Computed values

H transfer from adsorbed Ti(CH3)Cl3 to the surface, leaving adsorbed Ti(CH2)Cl3, on Si-terminated C54-TiSi2(111) already bearing 8.8 CH3 per square nanometer, surface cell area 1.36 nm² / r2SCAN+rVV10//rev-vdW-DF2 (remark: the same calculation in rev-vdW-DF2 missed its lab check on clean surfaces' barriers; the surface itself rearranges; an adsorbed state may be short-lived; it may split as it lands; the layer rearranges into a higher form than its reference, and a lower one may exist; may include a further rebuilding of the surface) / forward activation barrier from the adsorbed reactant 2.06 eV
HCHO* → HCO* + H* on Rh(111) already carrying 6.0 × 10¹⁴ Cl adatoms/cm², surface cell area 1.01 nm² / rev-vdW-DF2 (remark: this method missed its lab check on clean surfaces' barriers) / forward activation barrier from the adsorbed reactant 0.17 eV / transition-state energy relative to the separately adsorbed products 0.71 eV / difference in gas-referenced transition-state energy between the covered and clean surfaces (covered − clean) 0.54 eV
elementary step Si2H6* → SiH3SiH2* + H* on the Ir(111) surface precovered by 2.5 Me-amd nm⁻², 1.61 nm² cell, Me-amd: N,N'-dimethylacetamidinate / RPBE//rev-vdW-DF2 (remark: it may split as it lands; the saddle is mainly another motion than the bond's breaking; further bonds break past the saddle; the reactant is unbound in this method, so this means little) / forward activation barrier from the adsorbed reactant 0.67 eV
Ru(chd)(CO)3* → Ru(cyclo[CH2CHCHCHCHCH])(CO)3* + H* (chd = 1,3-cyclohexadiene) on Ru(10-15) with a preadsorbed CO layer of 5.9 per nm², 1.69 nm² cell, chd: 1,3-cyclohexadiene / r2SCAN+rVV10//rev-vdW-DF2 (remark: the same calculation in rev-vdW-DF2 missed its lab check on clean surfaces' barriers; the barrier may be far too high, as the path may not begin at the reactant's lowest pose) / forward activation barrier from the adsorbed reactant 1.57 eV